{"formula": "monoclinic-phase HfO2 (-111), bare prior to replacing O with 2 F (10.7 per square nanometre)", "case": "recoil ejection of HfF2 from the surface, surface-normal impulse toward the vacuum on all of HfF2, linked to the slab by 4 Hf–F bonds, its Hf located 1.63 Å below the uppermost atom, 1.31 nm² cell at 0 K", "xc": "DFT (r2SCAN)", "mean length of its Hf-F bonds to the surface (before the kick) [Å]": 2.11, "mean Hf-F bond length within the group (before the kick) [Å]": 1.88, "total Bader charge of the group (before the kick) [e]": 1.47, "Bader charge of the kicked Hf (before the kick) [e]": 2.78, "mean Bader charge of the F bonded to it (before the kick) [e]": -0.74}